First-principles data

rev-vdW-DF2 gives an ordered monolayer of the alcohol C18H38O (R-OH → RO* + H*, R = octadecyl, H* on a surface anion) on bare tetragonal SrTiO3(001), TiO2-ended (4.95 molecules per square nanometre, with 3 in the computational cell) (remark: this kind of calculation missed its lab check; such changes were mostly too negative; protons moved, so the layer isn't quite the equation's product) a surface-dipole contribution to the work function change on coating (vacuum-level step, no band bending) of -0.92 eV.

BEEF-vdW on rev-vdW-DF2 geometries predicts that an ordered monolayer of the amine C10H6F17N (R-NH2 → RNH2*, R = 1H,1H,2H,2H-perfluorodecyl) on clean Al(111) (2.9 molecules per square nanometre, with 1 in the computational cell) (remark: this kind of calculation missed its lab check; such changes were mostly too negative; a thicker slab binds a little more weakly) has a work function change upon coating of -1.20 eV.

BEEF-vdW on rev-vdW-DF2 geometries gives an ordered monolayer of C6H6O (R-OH → RO* + ½ H2, R = phenyl) on clean Pt(111) (3.75 molecules per square nanometre, with 1 in the computational cell) (remark: this kind of calculation missed its lab check; such changes were mostly too negative) a work function change upon coating of -1.84 eV.

optB88-vdW on rev-vdW-DF2 geometries predicts that an ordered monolayer of the carboxylic acid C19H38O2 (R-COOH → RCOO* + ½ H2, R = octadecyl) on clean Ta(110) (5.21 molecules per square nanometre, with 2 in the computational cell) (remark: this kind of calculation missed its lab check; such changes were mostly too negative; noisy by about 0.05 eV; a carboxylate has bent over, and binds through its carbon too) has a work function change upon coating of -1.29 eV.

rev-vdW-DF2 gives an ordered monolayer of the carboxylic acid C7HF5O2 (R-COOH → RCOO* + H*, R = pentafluorophenyl, H* on a surface anion) on bare α-Al₂O₃(0001) slab (2.56 molecules per square nanometre, with 1 in the computational cell) (remark: this kind of calculation missed its lab check; such changes were mostly too negative) a surface-dipole contribution to the work function change on coating (vacuum-level step, no band bending) of 0.11 eV.

optB88-vdW on rev-vdW-DF2 geometries gives an ordered monolayer of the alcohol C18H38O (R-OH → RO* + H*, R = octadecyl, H* on a surface anion) on clean rutile TiO₂ (110) surface (5.23 molecules per square nanometre, with 2 in the computational cell) (remark: this kind of calculation missed its lab check; sensitive to the slab's thickness; such changes were mostly too negative; not every molecule is bonded to the surface; protons moved, so the layer isn't quite the equation's product) a surface-dipole contribution to the work function change on coating (vacuum-level step, no band bending) of -1.64 eV.

BEEF-vdW on rev-vdW-DF2 geometries predicts that an ordered monolayer of the amine C8H19N (R-NH2 → RNH2*, R = octyl) on bare CoSi2(111), ending in a Si-Co-Si trilayer (5.47 molecules per nm², 2 per cell) (remark: this kind of calculation missed its lab check; such changes were mostly too negative; not every molecule is bonded to the surface) has a work function change upon coating of -2.70 eV.

r2SCAN+rVV10 on rev-vdW-DF2 geometries predicts that an ordered monolayer of the alcohol C10H5F17O (R-OH → RO* + ½ H2, R = 1H,1H,2H,2H-perfluorodecyl) on clean Ir(111) (3.14 molecules per square nanometre, with 2 in the computational cell) (remark: this kind of calculation missed its lab check; such changes were mostly too negative) has a work function change upon coating of 0.06 eV.